First-principles data

When gaseous TeMe(NHtBu) (name: (tert-butylamido)(methyl)tellurium) is calculated with ωB97M-V//ωB97X-D3(BJ), the weight of Te-centered 5p orbitals in the relaxed anion's excess-electron orbital is 74 %, the weight of N-centered 2p orbitals in the relaxed anion's excess-electron orbital is 16 % and the root-mean-square orbital radius r_rms of the excess electron (relaxed anion) is 2.1 Å.